DFT results

crystal  method  remark  result
hexagonal Cr<sub>2</sub>AlC (0001)/sillenite Bi<sub>12</sub>SiO<sub>20</sub> (100) interface  r2SCAN+rVV10  this method failed a lab check: work of separation  work of separation 2.76 J/m²
C15 MgCu<sub>2</sub> (111)/hexagonal C (0001) interface  r2SCAN+rVV10  -  work of separation 0.48 J/m²; shortest distance across 2.88 Å; contact potential 0.20 eV
Bi (0001)/LiGaO<sub>2</sub> (010)  r2SCAN+rVV10  this method failed a lab check: a work of adhesion's change between two substrates  work of separation 0.42 J/m²; work of adhesion (at most twice the metal's surface energy) 0.42 J/m²; contact angle 70 degrees
hexagonal Nb<sub>4</sub>AlC<sub>3</sub> (0001)/trigonal Ti<sub>2</sub>O (0001) interface  r2SCAN+rVV10  -  work of separation 4.57 J/m²; shortest distance across 2.70 Å; contact potential -0.09 eV
Pm-3m Ti3AlN(111) on R-3m Sr3V2O8(0001)  r2SCAN+rVV10  this method failed a lab check: work of separation  work of separation 1.61 J/m²
P-3m1 TiTe2(0001) on Pmc21 ScAlN2(010) [wurtzite (10-10)]  r2SCAN+rVV10  this method failed a lab check: work of separation  work of separation 0.82 J/m²
AlB2-type YSi<sub>2</sub> (10-11)/hexagonal ZnO (11-20) interface  r2SCAN+rVV10  this method failed a lab check: work of separation  work of separation 1.58 J/m²
tetragonal Ir<sub>3</sub>Si (101)/tetragonal Sr<sub>3</sub>SiO<sub>5</sub> (110) interface  r2SCAN+rVV10  this method failed a lab check: work of separation  work of separation 1.31 J/m²
hcp Er (0001)/hexagonal TaSi<sub>2</sub> (0001) interface  r2SCAN+rVV10  -  work of separation 3.55 J/m²; shortest distance across 2.65 Å; contact potential -0.90 eV
I41/amd HfSiO4(100) on I41/a NbO2(100)  r2SCAN+rVV10  -  work of separation 1.16 J/m²; shortest distance across 2.08 Å; interface dipole 0.56 eV
fcc Pt (110)/cubic Ca<sub>3</sub>BiN (110) interface  r2SCAN+rVV10  this method failed a lab check: work of separation  work of separation 2.65 J/m²
hexagonal C (0001)/orthorhombic Co<sub>2</sub>Si (101) interface  r2SCAN+rVV10  -  work of separation 0.63 J/m²; shortest distance across 2.02 Å; contact potential -0.75 eV